Simulation summary

crystal	system	theory	remark	Zn 1s BE shift (initial state only) vs. mean Zn BE of the defect-free film [eV]	ΔEB(Zn 1s, initial state) with respect to the same site in the defect-free cell [eV]
a-InGaZnO₄ model prepared by cooling at 270 K/ps	Zn atom (bonded to 6 O; 2.37 Å from the defect) at interstitial H (charge +1; as a hydroxyl; nearest metals Zn at 2.4 Å, Zn at 2.5 Å, Ga at 2.6 Å, In at 2.8 Å and Zn at 2.8 Å)	DFT-r2SCAN	not checked against measurements; a learned potential made the glass; includes a lasting rearrangement of the glass; without the cell's charged background, about 0.2 eV higher per unit of positive charge; with the core hole its sign may differ	-0.17	0.01